Sc3InGa2N6 (scandium indium gallium nitride) [P3m1] by DFT-LDA => hole eff. mass (directional harmonic avg.) 0.629 m₀